Ge2SiH (No. 1) | HSE06 | calculated bandgap energy: 1.11 eV
CsPbF3 (R3c) | HSE06 | calculated bandgap energy: 4.48 eV